KLaTi2O6 (Amm2) | HSE06 | calculated min. direct gap: 3.987 eV
WMoTe$_{4}$ (P-6m2), at 1.5 GPa | GW (G0W0 from PBE) | calculated min. direct gap: 1.274 eV
Ba$_{2}$SrSn$_{3}$O$_{9}$ (P-3m1) | PBEsol0 | calculated min. direct gap: 3.038 eV
HfGe$_{4}$SiN$_{8}$ (R3m), +1.6% biaxial strain in the (10-10) plane | PBEsol | calculated min. direct gap: 1.635 eV
romarchite (tin(II) oxide), +0.8% biaxial strain in the (100) plane | LDA (VWN) (remark: doubtful: the gap is so narrow that the bands may be crossed or inverted) | calculated min. direct gap: 1.906 eV [observed: unstrained SnO (P4/nmm): smallest direct gap 2.27 eV]
Tl$_{3}$AsSe$_{2}$S (Cm), +2.25% biaxial strain in the (001) plane | PBEsol | calculated min. direct gap: 0.274 eV
Ba$_{2}$TiSnO$_{6}$ (Amm2), +2.4% uniaxial strain along [001] | HSEsol | calculated min. direct gap: 4.134 eV
HfZr$_{3}$O$_{8}$ (Cmmm) | HSE06 | calculated min. direct gap: 5.361 eV
2H-WTe2 (P63/mmc), -0.75% biaxial strain in the (0001) plane | PBE0@PBE | calculated min. direct gap: 2.267 eV
Sc$_{2}$InAlN$_{4}$ (Cmmm), +2% uniaxial strain along [100] | GW (G0W0 from PBE) | calculated min. direct gap: 1.755 eV
Pb3F5I (Cmc21), +1.2% shear strain between [010] and [100] | HSE06@PBE | calculated min. direct gap: 4.377 eV
wurtzite aluminium arsenide (P6$_{3}$mc) | PBE | calculated min. direct gap: 1.664 eV [observed: AlAs (F-43m): smallest direct gap 3.02 eV (298 K, at zone centre)]
BaSrO$_{2}$ (P4/mmm) | GW (G0W0 from PBE) | calculated min. direct gap: 3.591 eV
Zr$_{2}$HfO$_{6}$ (P-3m1) | revPBE | calculated min. direct gap: 3.729 eV
Mg$_{4}$STe$_{3}$ (P-4m2), +1.5% biaxial strain in the (001) plane | HSE06@PBE | calculated min. direct gap: 2.901 eV
β-trisilicon tetranitride (P6$_{3}$/m), +1.5% biaxial strain in the (0001) plane | HSE06@PBE | calculated min. direct gap: 5.993 eV [observed: unstrained Si3N4 (c (cubic), Fd-3m): band gap 4.8 eV]